DFT results

Task: estimate the HLE17 result for K₂SeSO₈ (space group P1) (remark: doubtful).
Answer: CBM effective mass 4.87 m_e

Q: What does MACE-MPA-0 (machine-learned potential) give for Pb₄STeSe₂ (space group P4/mmm, #123)?
A: The mixing energy relative to Pb<sub>4</sub>STe<sub>3</sub> and Pb<sub>4</sub>SSe<sub>3</sub> in the P4/mmm structure is 9.300 meV atom⁻¹.

Q: What does r2SCAN give for the orthorhombic Mn<sub>6</sub>Rh<sub>5</sub>Pd (010) surface (space group Cmmm, No. 65) (slab thickness = 19.1 Å)?
A: The surface energy per unit area is 2.01 J m⁻².

Q: What does r2SCAN give for Al substituting for Si in V2SiO5 (space group I41/amd) (1 in 4)?
A: The net spin magnetic moment per cell is 15 μB and the maximum spin magnetic moment on a single atom is 1.568 μB.

Q: What does r2SCAN give for Nb6Zn2MgIn3 (space group I4mm)?
A: The density ρ is 8.086 g/cm3, the avg. NN distance r<sub>NN</sub> is 2.846 angstrom, the a-axis lattice constant is 4.101 angstrom, the unit cell dimension c is 25.81 angstrom, the avg. distance from In to its 12 NNs is 3.008 angstrom and the avg. distance from Mg to its 12 NNs is 3.014 angstrom.

Q: What does r2SCAN give for neutral F in an interstitial position (F<sub>i</sub>) in monoclinic GaB<sub>2</sub>As<sub>2</sub>Sb (space group Cm, No. 8) (30-site supercell, all Δμ = 0 relative to the elemental phases)?
A: The E<sub>f</sub> is -2.16 eV.

Q: What does HSE12 give for a neutral Se vacancy in Y6Te3Se2 (space group C2/m) (33-atom cell)?
A: The near-Fermi-level density of states (DOS, window half-width ≈ 0.4 eV) is 0.479 states/eV per atom.

Q: What does HISS give for the (010) surface of Al5NAs4 (space group Cm) (5.8 Å film)?
A: The theoretical minimum direct energy gap is 1.433 eV.